Simulation summary

Al2GaIn3P6 in Cm, neutral antisite P on the Al sublattice (site 2 of 2), relative to the pure elements, supercell of 36 atoms by DFT (r2SCAN) → E_f 3.4 eV
Pd7Au2 in P-31m, neutral Au-on-Pd antisite (next to 2 Au and 10 Pd), 27-atom cell, Au-rich by DFT-PBEsol → E_f -0.2 eV
Ca2Cu4PSi3 in P4mm, neutral antisite Si on the P sublattice, relative to the pure elements, supercell of 40 atoms by PET-OMAD-S (machine-learned potential) → E_f 0.7 eV
I in P2/c, neutral I interstitial, relative to the pure elements, supercell of 32 atoms by HISS (remark: doubtful: it includes the strain energy of another functional's geometry) → E_f 2.0 eV
AcCsS2 in R3m, neutral S vacancy (site 2 of 2), relative to the pure elements, supercell of 28 atoms by SevenNet-l3i5 (machine-learned potential) → E_f 2.6 eV
MgTi2Zr3 in P4/mmm, neutral Ti vacancy, relative to the pure elements, supercell of 24 atoms by DFT-PBEsol → E_f 2.1 eV
Ag3F12Sb in P-1, neutral F interstitial, relative to the pure elements, supercell of 32 atoms by MS-B86bl (remark: doubtful: it includes the strain energy of another functional's geometry) → E_f 0.6 eV
Al2Ga3N6Sc in R3, neutral Ga interstitial, relative to the pure elements, supercell of 48 atoms by DFT (LDA) (remark: doubtful: it includes the strain energy of another functional's geometry) → E_f 6.8 eV
GeSnTe2 in C2, neutral antisite Te on the Ge sublattice (site 1 of 3), relative to the pure elements, supercell of 36 atoms by optB86b-vdW (remark: doubtful: it includes the strain energy of another functional's geometry) → E_f 0.9 eV
Al3Au2CuHf3 in P31m, neutral antisite Au on the Al sublattice, relative to the pure elements, supercell of 27 atoms by r²SCAN-L (remark: doubtful: it includes the strain energy of another functional's geometry) → E_f 0.0 eV
Ba6IrPtAu2 in R3, neutral Ba vacancy (site 1 of 2), 30-atom cell, from the pure elements by DFT (r2SCAN) → E_f 2.4 eV
CoMg2RuSb2 in C2/c, neutral antisite Mg on the Co sublattice, relative to the pure elements, supercell of 24 atoms by hybrid DFT (HSE06) (remark: doubtful: it includes the strain energy of another functional's geometry) → E_f -0.6 eV